Calculated properties

TlCdFBr<sub>2</sub> (P2<sub>1</sub>/m, No. 11) / rev-vdW-DF2 (remark: doubtful) / harmonic mean of the directional hole effective masses: 1.351 m₀
SbGaTe<sub>3</sub> (P-1, No. 2), neutral antimony antisite on the tellurium site (Sb<sub>Te</sub>) (site 2 of 3), 30-atom supercell, referenced to the pure elements / rVV10 / E<sub>form</sub>: 0.72 eV